formula & space group & method & result \\
\hline
triclinic W$_{3}$O$_{12}$B$_{2}$ & P1 & r2SCAN meta-GGA & ρ 5.11 g/cm^3; energy relative to competing phases 40 meV atom⁻¹; cohesive energy 6.48 eV/atom \\
rhombohedral Be$_{4}$SiC$_{3}$ & R-3m & r2SCAN meta-GGA & ρ 2.95 g/cm^3; cohesive energy 5.38 eV/atom \\